With optB88-vdW, we obtain for Al3PAsSb in C2221 a computed band gap E_g of 1.44 eV.